First-principles data

| compound | space group | functional | result |
|---|---|---|---|
| Au2ZnIn2 | Pmmn | r2SCAN | Au 5d orbital occupancy per atom 9.6; DOS-weighted average of E − E_F over occupied Au 5d states -5.24 eV; Zn 3d orbital occupancy per atom 10; DOS-weighted average of E − E_F over occupied Zn 3d states -7.72 eV; In 5s orbital occupancy per atom 1.3; DOS-weighted average of E − E_F over occupied In 5s states -5.89 eV |
| In6Sn2Zn | C2/m | r2SCAN | Zn 3d orbital occupancy per atom 10; DOS-weighted average of E − E_F over occupied Zn 3d states -7.61 eV; In 5s orbital occupancy per atom 1.4; DOS-weighted average of E − E_F over occupied In 5s states -4.45 eV; In 5p orbital occupancy per atom 1.7; DOS-weighted average of E − E_F over occupied In 5p states -3.69 eV |
| NiSiSr2 | R3m | r²SCAN+rVV10 | Ni 3d orbital occupancy per atom 9.0; DOS-weighted average of E − E_F over occupied Ni 3d states -1.79 eV; Si 3p orbital occupancy per atom 3.7; DOS-weighted average of E − E_F over occupied Si 3p states -2.33 eV |
| CuZnSnO4 | Imma | r²SCAN+U | Cu 3d orbital occupancy per atom 9.2; VBM-referenced center of mass of the occupied Cu 3d partial DOS -3.34 eV; Zn 3d orbital occupancy per atom 9.9; VBM-referenced center of mass of the occupied Zn 3d partial DOS -4.85 eV; Sn 5s orbital occupancy per atom 0.6; VBM-referenced center of mass of the occupied Sn 5s partial DOS -6.92 eV |
| AsMnPt5 | P4/mmm | r2SCAN | Mn 3d orbital occupancy per atom 5.4; DOS-weighted average of E − E_F over occupied Mn 3d states -2.81 eV; Pt 5d orbital occupancy per atom 9.0; DOS-weighted average of E − E_F over occupied Pt 5d states -3.32 eV; As 4s orbital occupancy per atom 1.6; DOS-weighted average of E − E_F over occupied As 4s states -12.66 eV |
| FeGe2Rh | Pmc21 | r2SCAN | Fe 3d orbital occupancy per atom 6.7; DOS-weighted average of E − E_F over occupied Fe 3d states -2.94 eV; Rh 4d orbital occupancy per atom 8.4; DOS-weighted average of E − E_F over occupied Rh 4d states -2.99 eV; Ge 4s orbital occupancy per atom 1.4; DOS-weighted average of E − E_F over occupied Ge 4s states -9.11 eV |
| Rb2TiSeS2 | Cmcm | r²SCAN+rVV10 | Rb 4p orbital occupancy per atom 6.0; VBM-referenced center of mass of the occupied Rb 4p partial DOS -10.55 eV; Ti 3d orbital occupancy per atom 2.6; Se 4p orbital occupancy per atom 4.9; VBM-referenced center of mass of the occupied Se 4p partial DOS -1.32 eV; S 3p orbital occupancy per atom 4.9 |
| NbRuTe4 | Pmn21 | r²SCAN+rVV10 | Te 5p orbital occupancy per atom 4.1; DOS-weighted average of E − E_F over occupied Te 5p states -3.05 eV |
| Li2PuS4Tl2 | C2/m | r2SCAN | Tl 6s orbital occupancy per atom 1.9; VBM-referenced center of mass of the occupied Tl 6s partial DOS -4.42 eV; Tl 6p orbital occupancy per atom 0.8; Pu 6d orbital occupancy per atom 2.4; Pu 5f orbital occupancy per atom 5.1; VBM-referenced center of mass of the occupied Pu 5f partial DOS -1.48 eV |
| BN3Ti6 | P21/m | r2SCAN | Ti 3d orbital occupancy per atom 2.7; DOS-weighted average of E − E_F over occupied Ti 3d states -2.29 eV; B 2p orbital occupancy per atom 2.7; DOS-weighted average of E − E_F over occupied B 2p states -2.43 eV; N 2p orbital occupancy per atom 4.1; DOS-weighted average of E − E_F over occupied N 2p states -5.15 eV |
| SrCdTi2O6 | C2/c | r2SCAN | Cd 4d orbital occupancy per atom 9.9; VBM-referenced center of mass of the occupied Cd 4d partial DOS -6.36 eV; Ti 3d orbital occupancy per atom 2.0; VBM-referenced center of mass of the occupied Ti 3d partial DOS -2.64 eV; O 2p orbital occupancy per atom 5.0; VBM-referenced center of mass of the occupied O 2p partial DOS -1.85 eV |
| SrGaTeO6 | P-31c | r2SCAN | Te 5p orbital occupancy per atom 1.2; DOS-weighted average of E − E_F over occupied Te 5p states -4.74 eV; O 2p orbital occupancy per atom 5.0; DOS-weighted average of E − E_F over occupied O 2p states -2.01 eV |
| CoPt3Sb8 | R-3 | r2SCAN | Sb 5p orbital occupancy per atom 3.3; DOS-weighted average of E − E_F over occupied Sb 5p states -3.10 eV |
| Ti3Ni4 | R-3 | r2SCAN | Ti 3d orbital occupancy per atom 2.9; DOS-weighted average of E − E_F over occupied Ti 3d states -2.38 eV; Ni 3d orbital occupancy per atom 8.8; DOS-weighted average of E − E_F over occupied Ni 3d states -2.46 eV |
| Sc2CuSb4 | P-4m2 | r2SCAN | Sc 3d orbital occupancy per atom 1.9; DOS-weighted average of E − E_F over occupied Sc 3d states -1.94 eV; Cu 3d orbital occupancy per atom 9.7; DOS-weighted average of E − E_F over occupied Cu 3d states -3.77 eV; Sb 5s orbital occupancy per atom 1.7; DOS-weighted average of E − E_F over occupied Sb 5s states -9.43 eV |
| FeRuTaZn | F-43m | r2SCAN | Ta 5d orbital occupancy per atom 4.1; DOS-weighted average of E − E_F over occupied Ta 5d states -2.79 eV; Fe 3d orbital occupancy per atom 6.8; DOS-weighted average of E − E_F over occupied Fe 3d states -2.26 eV; Ru 4d orbital occupancy per atom 7.5; DOS-weighted average of E − E_F over occupied Ru 4d states -2.67 eV |
| InNi4Zr | F-43m | r2SCAN | Zr 4d orbital occupancy per atom 3.2; DOS-weighted average of E − E_F over occupied Zr 4d states -2.95 eV; Ni 3d orbital occupancy per atom 8.8; DOS-weighted average of E − E_F over occupied Ni 3d states -2.10 eV; In 5s orbital occupancy per atom 1.2; DOS-weighted average of E − E_F over occupied In 5s states -7.02 eV |
| ZrTiCo2Sb2 | Pm | r2SCAN | Zr 4d orbital occupancy per atom 3.2; VBM-referenced center of mass of the occupied Zr 4d partial DOS -2.02 eV; Ti 3d orbital occupancy per atom 2.9; VBM-referenced center of mass of the occupied Ti 3d partial DOS -1.42 eV; Co 3d orbital occupancy per atom 8.1; VBM-referenced center of mass of the occupied Co 3d partial DOS -1.25 eV |
| ZnGa6Sn | P-1 | r2SCAN | Sn 5s orbital occupancy per atom 1.4; DOS-weighted average of E − E_F over occupied Sn 5s states -6.66 eV; Sn 5p orbital occupancy per atom 2.3; DOS-weighted average of E − E_F over occupied Sn 5p states -3.52 eV |
| AlBaNpO6 | P312 | r2SCAN | Np 5f orbital occupancy per atom 3.5; VBM-referenced center of mass of the occupied Np 5f partial DOS -1.93 eV; O 2p orbital occupancy per atom 4.7; VBM-referenced center of mass of the occupied O 2p partial DOS -2.17 eV |
| CuGa3Rh4 | Pmmm | r2SCAN | Rh 4d orbital occupancy per atom 8.4; DOS-weighted average of E − E_F over occupied Rh 4d states -2.65 eV; Cu 3d orbital occupancy per atom 9.7; DOS-weighted average of E − E_F over occupied Cu 3d states -2.40 eV; Ga 4s orbital occupancy per atom 1.0; DOS-weighted average of E − E_F over occupied Ga 4s states -7.72 eV |
| GaPdPtTi | I-4m2 | r2SCAN | Ga 4s orbital occupancy per atom 1.2; DOS-weighted average of E − E_F over occupied Ga 4s states -7.54 eV; Ga 4p orbital occupancy per atom 2.5; DOS-weighted average of E − E_F over occupied Ga 4p states -3.93 eV |
| TlCeO(PO4) | C2/c | r2SCAN | Ce 4f orbital occupancy per atom 0.9; VBM-referenced center of mass of the occupied Ce 4f partial DOS -1.58 eV; P 3p orbital occupancy per atom 1.0; VBM-referenced center of mass of the occupied P 3p partial DOS -5.05 eV; O 2p orbital occupancy per atom 4.8; VBM-referenced center of mass of the occupied O 2p partial DOS -2.60 eV |
| Fe3O24P6Sn2Ti | R3 | r²SCAN+U | Fe 3d orbital occupancy per atom 5.6; VBM-referenced center of mass of the occupied Fe 3d partial DOS -6.69 eV; Ti 3d orbital occupancy per atom 1.9; VBM-referenced center of mass of the occupied Ti 3d partial DOS -5.02 eV; Sn 5s orbital occupancy per atom 1.6; VBM-referenced center of mass of the occupied Sn 5s partial DOS -3.96 eV |
| Eu2Ga4NiPd | Amm2 | r2SCAN | Eu 5d orbital occupancy per atom 1.7; DOS-weighted average of E − E_F over occupied Eu 5d states -2.88 eV; Eu 4f orbital occupancy per atom 6.8; DOS-weighted average of E − E_F over occupied Eu 4f states -0.34 eV; Ni 3d orbital occupancy per atom 8.9; DOS-weighted average of E − E_F over occupied Ni 3d states -1.93 eV |
| AlGa6Zn8 | R-3 | r2SCAN | Al 3p orbital occupancy per atom 3.3; DOS-weighted average of E − E_F over occupied Al 3p states -3.33 eV |
| S2Se2Te3Y4 | C2/m | r²SCAN+rVV10 | Y 4d orbital occupancy per atom 1.8; Te 5s orbital occupancy per atom 1.8; VBM-referenced center of mass of the occupied Te 5s partial DOS -10.27 eV; Te 5p orbital occupancy per atom 4.4; VBM-referenced center of mass of the occupied Te 5p partial DOS -1.87 eV; Se 4p orbital occupancy per atom 4.7 |
| CdCsI4Rb | P21/m | r²SCAN+rVV10 | I 5p orbital occupancy per atom 5.6; VBM-referenced center of mass of the occupied I 5p partial DOS -1.14 eV |
| FeHf5Zn4 | P4/mmm | r2SCAN | Hf 5d orbital occupancy per atom 3.5; DOS-weighted average of E − E_F over occupied Hf 5d states -2.10 eV; Fe 3d orbital occupancy per atom 6.9; DOS-weighted average of E − E_F over occupied Fe 3d states -1.84 eV; Zn 3d orbital occupancy per atom 9.9; DOS-weighted average of E − E_F over occupied Zn 3d states -7.45 eV |
| C22H15Cl2O6P | P1 | r²SCAN+rVV10 | O 2p orbital occupancy per atom 4.7; VBM-referenced center of mass of the occupied O 2p partial DOS -3.30 eV; Cl 3p orbital occupancy per atom 5.1; VBM-referenced center of mass of the occupied Cl 3p partial DOS -1.86 eV |
| C6H18N2O6P2 | P21/c | r²SCAN+rVV10 | C 2p orbital occupancy per atom 3.1; VBM-referenced center of mass of the occupied C 2p partial DOS -4.59 eV; H 1s orbital occupancy per atom 0.6; VBM-referenced center of mass of the occupied H 1s partial DOS -5.26 eV; P 3p orbital occupancy per atom 1.3; VBM-referenced center of mass of the occupied P 3p partial DOS -4.70 eV |
| SrPd4Al8 | I4/mmm | r2SCAN | Pd 4d orbital occupancy per atom 9.3; DOS-weighted average of E − E_F over occupied Pd 4d states -4.06 eV; Al 3p orbital occupancy per atom 2.2; DOS-weighted average of E − E_F over occupied Al 3p states -3.64 eV |